Q: What does MACE-MPA-0 (machine-learned potential) give for Ni3CuIn2 (P-6m2) (remark: without LO-TO splitting)?
A: The highest optical phonon frequency at Γ is 237 cm-1.